NaLiH₂S₂ (space group C2, No. 5), As_S, 1-in-8 replacement
functional: PBEsol+D3(BJ)
remark: doubtful: the result may have an error that comes from the set-up or the analysis
maximum atom-resolved spin moment: 0.365 μ_B